Within HSE06, Pd on Si's site in diamond cubic Si (Fd-3m) (charge +1, spin 1/2, about C3v symmetry, nucleus: Si with 3 Si at 2.34 to 2.38 Å and 1 Pd at 2.38 Å, 3.99 Å from the atom with the most spin, mean of 3 alike) is found to have a spin-up minus spin-down electron count in the atom's Voronoi cell of 0.040 electrons, a s-orbital spin population in the atom's PAW sphere of 0.001 electrons, a p-orbital spin population in the atom's PAW sphere of 0.009 electrons and an integrated d spin density inside the atomic PAW sphere of 0.003 electrons.